The reaction Si-CH3 + NH3 → Si-NH2 + CH4 of one molecule with one Si-CH3 bond in methyl-terminated OSG (SiCOH) with Me/Si = 1.0 (Si₂₂C₂₂O₃₃H₆₆ cell) (minimum from a search over such bonds) was studied in r2SCAN on r2SCAN+rVV10 geometries (remark: the same calculation in r2SCAN+rVV10 missed its lab check on reaction energies; the glass is a bond-switching model), where its reaction energy (from the free gas and the empty glass, with the by-product removed to the gas, negative if favourable) equals -0.84 eV.
P on O's site in α-quartz SiO2 (P3221) (net spin 0 μB at charge +5 and 1 μB at charge +4) was studied in DD-r2SCAN (remark: it has rearranged away from the named sites; an unsure charge correction), where its mass-weighted displacement ΔQ between the charge states (+5/+4) equals 6.18 amu^½ Å and its largest displacement of an atom between the charge states (+5/+4) equals 0.64 Å.
Hf2Pd2In (P4/mbm) (r2SCAN structure) was studied in r2SCAN meta-GGA, where its ballistic conductance per area (across the (001) plane) equals 0.705 ×10¹⁵ S/m², its ballistic conductance per area (across the (100) plane) equals 0.289 ×10¹⁵ S/m², its ballistic conductance per area (across the (110) plane) equals 0.265 ×10¹⁵ S/m², its ballistic conductance per area (across the (101) plane) equals 0.655 ×10¹⁵ S/m² and its ballistic conductance per area (across the (111) plane) equals 0.618 ×10¹⁵ S/m².
Pd on a lattice site (PdGe) in germanium was studied in r2SCAN with HSE06 band edges (remark: a further charge may be stable; this method missed its lab check), where its highest stable charge equals 0.00 e.